First-principles data

r2SCAN gives an atomically thin sheet of hexagonal MoSSe (space group P6₃mc) (2-layer-thick film) a reciprocal of the direction-averaged inverse hole effective mass of 1.123 mₑ.
LDA predicts that orthorhombic HfSnSi₂O₈ (space group Immm) has a reciprocal of the direction-averaged inverse hole effective mass of 1.528 mₑ.
PBE predicts that monoclinic Cd₂HgZn₂Te₅ (space group Cm) has a reciprocal of the direction-averaged inverse hole effective mass of 0.097 mₑ and an energy of mixing ΔE_mix (reference states: Cd₃Zn₂Te₅ and Hg₃Zn₂Te₅, both in space group Imm2) of 0.960 meV/atom.
PBEsol predicts that rhombohedral Cu₃VSeS₃ (space group R3m) has a reciprocal of the direction-averaged inverse hole effective mass of 0.693 mₑ.
PBEsol predicts that Si2GeO6 (space group C2) (remark: doubtful) has a reciprocal of the direction-averaged inverse hole effective mass of 3.373 mₑ.
PBE predicts that orthorhombic GaAlSbAs (space group I2₁2₁2₁) has a reciprocal of the direction-averaged inverse hole effective mass of 0.109 mₑ and an energy of mixing ΔE_mix (reference states: GaAlSb₂ and GaAlAs₂, both in space group P-4m2) of 15.01 meV/atom.
PBEsol gives rhombohedral Pb₂STe (space group R-3m) a reciprocal of the direction-averaged inverse hole effective mass of 0.105 mₑ.
PBE gives rhombohedral MgZnGe₂O₆ (space group R3) (remark: doubtful) a reciprocal of the direction-averaged inverse hole effective mass of 2.612 mₑ.
MS2 gives monoclinic HfZr₂O₆ (space group C2) (remark: doubtful) a reciprocal of the direction-averaged inverse hole effective mass of 2.201 mₑ.
rSCAN gives an atomically thin sheet of monoclinic AlCl₃ (space group C2/m) (1 layer thick) (remark: doubtful) a reciprocal of the direction-averaged inverse hole effective mass of 1.910 mₑ.
mBJ predicts that GaAl5Sb3As3 (space group Pm) has a reciprocal of the direction-averaged inverse hole effective mass of 0.239 mₑ.
LDA gives rhombohedral GeSb₂S₂Te₂ (space group R3m) (remark: doubtful: the gap is so narrow that the bands may be inverted) a reciprocal of the direction-averaged inverse hole effective mass of 0.073 mₑ.
AM05 predicts that monoclinic WMoTe₄ (space group Cm) has a reciprocal of the direction-averaged inverse hole effective mass of 1.310 mₑ.
PBEsol gives trigonal LiSbTe₂ (space group P-3m1) a reciprocal of the direction-averaged inverse hole effective mass of 0.271 mₑ, a Voigt–Reuss–Hill shear modulus of 21.27 GPa, a VRH-averaged elastic modulus E of 53.04 GPa, an elastic constant C11 of 67.80 GPa and an elastic constant C12 of 24.30 GPa.
PBE gives HfZr3Pt4Ge4 (space group P-43m) a reciprocal of the direction-averaged inverse hole effective mass of 0.376 mₑ.
PBEsol gives Hf2ZrSnO8 (space group Pm) (remark: doubtful) a reciprocal of the direction-averaged inverse hole effective mass of 1.293 mₑ.
PBEsol gives tetragonal Cs₂Pb₂BrCl₅ (space group I4/mmm) a reciprocal of the direction-averaged inverse hole effective mass of 0.162 mₑ.
optB88-vdW gives an atomically thin sheet of monoclinic PdSeO₃ (space group P2₁/m) (2-layer-thick film) a reciprocal of the direction-averaged inverse hole effective mass of 1.790 mₑ.
r2SCAN gives monoclinic Al₃As₂PO₁₂ (space group C2) (remark: doubtful) a reciprocal of the direction-averaged inverse hole effective mass of 8.200 mₑ.
RPBE predicts that rhombohedral Au₃AsS₃ (space group R3c) has a reciprocal of the direction-averaged inverse hole effective mass of 0.917 mₑ.
PBEsol predicts that orthorhombic Cs₄SnTe₂S₂ (space group Cmm2) (remark: doubtful) has a reciprocal of the direction-averaged inverse hole effective mass of 1.174 mₑ.
vdW-DF-cx gives a sheet of Hf2Zr3S10 (space group C2/m) (2 layers) (remark: doubtful: differences from other cells or methods may come from unequal k-meshes, smearings or other settings) a reciprocal of the direction-averaged inverse hole effective mass of 0.254 mₑ.
PW91 gives InGa2Al3P6 (space group Cm) a reciprocal of the direction-averaged inverse hole effective mass of 0.284 mₑ.
rev-vdW-DF2 predicts that a sheet of SnZrF6 (space group P2/c) (1 layer) has a reciprocal of the direction-averaged inverse hole effective mass of 3.740 mₑ.
PBE gives tetragonal Hf₄SnGeSi₂O₁₆ (space group P-4m2) a reciprocal of the direction-averaged inverse hole effective mass of 2.774 mₑ.
PBE+D3 gives monoclinic AlP₃O₉ (space group Cc) a reciprocal of the direction-averaged inverse hole effective mass of 4.342 mₑ.
PBE predicts that monoclinic In₂SiGeO₇ (space group Cm) (remark: doubtful) has a reciprocal of the direction-averaged inverse hole effective mass of 1.669 mₑ.
PBE predicts that monoclinic CsRbNa₂H₄O₄ (space group Cm) (remark: doubtful) has a reciprocal of the direction-averaged inverse hole effective mass of 1.855 mₑ.
LDA predicts that an atomically thin sheet of P-AuBr (2-layer-thick film) (remark: doubtful) has a reciprocal of the direction-averaged inverse hole effective mass of 0.696 mₑ.
LDA predicts that monoclinic WMoS₃Se (space group Pm) has a reciprocal of the direction-averaged inverse hole effective mass of 0.702 mₑ.
LDA gives monoclinic Ge₈S₄Te₃Se (space group Cm) a reciprocal of the direction-averaged inverse hole effective mass of 0.236 mₑ.
PBEsol gives monoclinic Tl₂SrPbI₆ (space group C2/m) a reciprocal of the direction-averaged inverse hole effective mass of 1.217 mₑ and an energy of mixing ΔE_mix (reference states: TlPbI₃ and TlSrI₃, both in space group Cmcm) of 1.296 meV/atom.